First-principles data

BeMnF$_3$ in #221 by r²SCAN+U => net magnetic moment 0.00 μB per atom
NaBaRhH$_6$ in #216 by r²SCAN => net magnetic moment 0.00 μB per atom
LuCuCl$_4$ in #88 by r²SCAN+rVV10 => net magnetic moment 0.00 μB per atom
Pt2Ag2Au5In3 in P4/mmm by r²SCAN => net magnetic moment 0.00 μB per atom